1. NbPt2 [Immm, no. 71]: hybrid DFT (HSE06) (remark: without LO-TO splitting) highest Γ-point phonon frequency 200 cm^-1